First-principles data

- L12 FePd₃, (110) surface, outermost layer FePd, subsurface 2 Pd and, on the other side, outermost layer 2 Pd, subsurface FePd: r²SCAN mean E_surf 1.86 J/m^2, tensile surface stress averaged over both faces and all in-plane directions 1.3 N/m